Simulation summary

BaSrCaFeO5 [Imm2], at 4 GPa by r2SCAN (remark: doubtful) => cell volume per atom 13.7 Å3/atom
Sc₂InYTe₂ [P4mm, No. 99], +1.6% biaxial strain in the (001) plane, other dimensions held by HISS+SOC => calculated energy gap 0.00 eV
ZnCd₂MgS₄ [R3m, No. 160] by GAM => E_form -0.69 eV per atom
ZnPtSi [P4/nmm, No. 129] by r2SCAN => ρ_ph(300 K) in the ab plane 15.96 micro-ohm cm, phonon-limited electrical resistivity ρ_c at 300 K 26.29 micro-ohm cm, λ_e-ph 0.893, mean free path l_e of conduction electrons at 300 K 5.790 nm
MgCd₂S₂Te [Imm2, No. 44] by HSE06 => calculated lowest direct band-gap energy E_dir 1.805 eV, harmonic average of the effective mass of holes over crystal directions 0.594 m_0
GaNaGeO₄ [I4̄, No. 82] by SevenNet-l3i5 (machine-learned potential) => elastic modulus C44 33.71 GPa, ν_H 0.293, longitudinal sound velocity v_l (polycrystalline) 4.725 km/s, isotropic aggregate V_S 2.556 km/s, elastic-constant Debye temperature T_D 345.1 K
SnMo₃S₇Te [P3m1, No. 156], +1% uniaxial strain along [1-100] by r²SCAN+rVV10 => DOS within ~0.4 eV of E_F 0.085 states/eV per atom
10H-silicon carbide [P3m1, No. 156], +1% biaxial strain in the (10-10) plane, other dimensions held by LAK => calculated lowest direct band-gap energy E_dir 3.995 eV [experiment: unstrained SiC (cubic, F-43m): smallest direct gap = 6.0 eV (300 K)]
ZrRb₂Br₆ [Fm3̄m, No. 225] by AM05 => calculated lowest direct band-gap energy E_dir 2.780 eV
ordered Rb₀.₈K₀.₂H [R3̄m, No. 166] by HSE06 => calculated energy gap 3.98 eV
H₂Sb₂ZrO₆ [P3̄m1, No. 164] by rVV10 (remark: doubtful: it relaxed to a cell whose proportions differ from the given one's by over 8%; without LO-TO splitting) => highest-frequency Γ mode without LO–TO splitting 1935 cm-1
W2MoSi6 [Fmmm] by PBEsol (remark: without LO-TO splitting) => highest-frequency Γ mode without LO–TO splitting 444 cm-1
Pt₅S₃Se₅Te₂ [P3m1, No. 156] by r²SCAN+D3(BJ) => DOS within ~0.4 eV of E_F 0.234 states/eV per atom
Rb2TlInO4 [P2/m], +2% biaxial strain in the (010) plane, other dimensions held by PBEsol (remark: doubtful) => static k value 14.5
CaRbCsH₄ [I4mm, No. 107], +4.5% shear strain between [100] and [001] by r2SCAN => min. optical phonon freq. at Γ (imag. as negative) 53.50 cm-1, mean high-frequency relative permittivity 2.909, static refractive index n(0) averaged over directions 1.706
VWRhPt [Pmmm] by HSE12 => calculated energy gap 0.00 eV